First-principles data

compound & space group & case & method & remark & surface energy [J/m2] \\
\hline
KNaZnSe2(001) surface & C2/c & thickness t = 5.4 Å & r²SCAN & - & 0.29 \\
Ni2MoGe3(010) surface & Pmc21 & thickness t = 8.8 Å & HSE & doubtful: it includes the strain energy of another functional's geometry & 2.53 \\